Calculated properties

Within r2SCAN+U, Ba$_4$NiO$_6$ (#167) is found to have a nearest neighbours (Ni–O) of 1.97 Å and a nearest neighbours (Ba–O) of 2.60 Å.
Ca2ZrSi4O12 (P21/m) was studied in r2SCAN, where its nearest neighbours (Si–O) equals 1.58 Å, its nearest neighbours (Zr–O) equals 2.06 Å and its nearest neighbours (Ca–O) equals 2.32 Å.
Ba$_2$MoF$_8$ (#12) was studied in r2SCAN+U, where its nearest neighbours (Mo–F) equals 1.92 Å and its nearest neighbours (Ba–F) equals 2.56 Å.
Within r2SCAN, La₃MnInS₇ (P6₃) is found to have a nearest neighbours (In–S) of 2.40 Å, a nearest neighbours (Mn–S) of 2.54 Å and a nearest neighbours (La–S) of 2.89 Å.
Mg$_2$Cd$_3$Se$_5$ (#119) was studied in r2SCAN+rVV10, where its nearest neighbours (Mg–Se) equals 2.57 Å and its nearest neighbours (Cd–Se) equals 2.64 Å.
Ag$_2$InF$_6$ (#136) was studied in r2SCAN, where its nearest neighbours (In–F) equals 2.05 Å and its nearest neighbours (Ag–F) equals 2.20 Å.
Bi$_2$PdO$_4$ (#130) was studied in r2SCAN, where its nearest neighbours (Pd–O) equals 2.02 Å and its nearest neighbours (Bi–O) equals 2.15 Å.
Within r2SCAN+U, CrTiSbO$_6$ (#102) is found to have a nearest neighbours (Ti–O) of 1.93 Å, a nearest neighbours (Sb–O) of 1.98 Å and a nearest neighbours (Cr–O) of 1.99 Å.
Within r2SCAN, CuMnCr$_4$Se$_8$ (#216) is found to have a nearest neighbours (Cu–Se) of 2.41 Å, a nearest neighbours (Mn–Se) of 2.46 Å and a nearest neighbours (Cr–Se) of 2.53 Å.
Within r2SCAN, dicalcium diborate (#14) is found to have a nearest neighbours (B–O) of 1.36 Å and a nearest neighbours (Ca–O) of 2.29 Å.
Within r2SCAN, NaCl-type PaAs is found to have a nearest neighbours (Pa–As) of 2.89 Å.
Within r2SCAN, CaVOSe2 (C2/m) is found to have a nearest neighbours (V–O) of 1.80 Å, a nearest neighbours (Ca–O) of 2.33 Å and a nearest neighbours (V–Se) of 2.49 Å.
γ-selenious anhydride was studied in r2SCAN+rVV10, where its nearest neighbours (Se–O) equals 1.62 Å.
Within r2SCAN, Sr3Zr2Nb2O12 (R-3m) is found to have a nearest neighbours (Nb–O) of 1.97 Å, a nearest neighbours (Zr–O) of 2.07 Å and a nearest neighbours (Sr–O) of 2.78 Å.
Within r2SCAN, Ag$_3$BiSe$_4$ (#12) is found to have a nearest neighbours (Ag–Se) of 2.59 Å and a nearest neighbours (Bi–Se) of 2.90 Å.
kesterite CZGeSe was studied in r2SCAN, where its nearest neighbours (Cu–Se) equals 2.39 Å, its nearest neighbours (Ge–Se) equals 2.41 Å and its nearest neighbours (Zn–Se) equals 2.45 Å.